DFT results

When a C atom (bonded to H and 2 N; C-N 1.31 to 1.36 Å) of intact adsorbed 1,2,4-triazole on a-SiO2 (4.1 F/nm²) (θ = 0.69 nm⁻²) is calculated with HSE06 ΔSCF on r2SCAN+rVV10 geometries (remark: not checked against measurements; one small patch, and a learned potential made the glass; the surface is metastable, as it has a lower form), the core-level C 1s binding-energy shift (relative to C bonded to H and 2 N in gaseous triazole, 1.32 and 1.36 Å from its heavy neighbours) is 1.08 eV.

When a C atom (bonded to 3 H and C; one of 3 alike) of intact adsorbed dicobalt hexacarbonyl tert-butylacetylene on clean monoclinic ZrO2(-111) surface (θ = 0.75 nm⁻²) is calculated with r2SCAN ΔSCF on r2SCAN+rVV10 geometries (remark: not checked against measurements; at best metastable, as a reacted form is lower), the core-level C 1s binding-energy shift (relative to C bonded to 3 H and C in gaseous CCTBA) is -1.12 eV, the initial-state part of the C 1s shift (relative to C bonded to 3 H and C in gaseous CCTBA) is -0.39 eV and the final-state (screening) part of the C 1s shift (relative to C bonded to 3 H and C in gaseous CCTBA) is -0.73 eV.